| compound | space group | system | method | median heat-carrier MFP [nm] | median speed of heat-carrying phonons [km s⁻¹] | thermal-conductivity-weighted median phonon lifetime [ps] |
|---|---|---|---|---|---|---|
| monoclinic Au2 F8 Ni1 | P2_1/c, no. 14 | at T = 600 K | r²SCAN+U | 6.8 | 1.5 | 3.9 |